formula & space group & case & method & remark & indium-115 isotropic HFC constant [MHz] & ¹¹⁵In dipolar hyperfine coupling T (A∥ = A_iso + 2T) [MHz] \\
\hline
IGZO (InGaZnO4) & P2/m & Al-on-Ga substitution paired with a F interstitial defect, Ga and Zn ordered in rows, charge +2, spin 3/2, about C1 symmetry, nucleus: In with 6 O at 2.13 to 2.27 Å, 3.31 Å from the atom with the most spin & r²SCAN on HSE06 geometries & the isotropic part lacks core polarization & -7.06 & -0.13 \\
cubic indium(III) oxide & - & Sc-on-In substitution, charge +1, spin 1/2, on the In site with 6 O at a mean 2.19 Å, about C1 symmetry, nucleus: In with 6 O at 2.14 to 2.35 Å, 2.35 Å from the atom with the most spin, mean of 2 alike & DD-PBE0 on HSE06 geometries & the isotropic part lacks core polarization & -46.3 & 1.16 \\